{"formula": "N4NbTi4", "sg": "I4/m", "xc": "DFT-PBEsol", "density ρ [g/cm3]": 6.01, "E_hull (compound itself excluded from the hull) [meV atom⁻¹]": 27, "density of states at the Fermi level [per eV per atom]": 0.49}
{"formula": "Dy2Ga9Ru3", "sg": "Cmcm", "xc": "DFT-r2SCAN", "density ρ [g/cm3]": 9.02, "E_hull (compound itself excluded from the hull) [meV atom⁻¹]": -7, "density of states at the Fermi level [per eV per atom]": 0.43}
{"formula": "AlCuTe4Zn2", "sg": "I-4", "xc": "r2SCAN+rVV10", "density ρ [g/cm3]": 5.51, "E_hull (compound itself excluded from the hull) [meV atom⁻¹]": 1, "E_coh [eV/atom]": 3.12}
{"formula": "Cr7(PO4)6", "sg": "P-1", "xc": "r2SCAN+U", "density ρ [g/cm3]": 3.83, "E_hull (compound itself excluded from the hull) [meV atom⁻¹]": 9}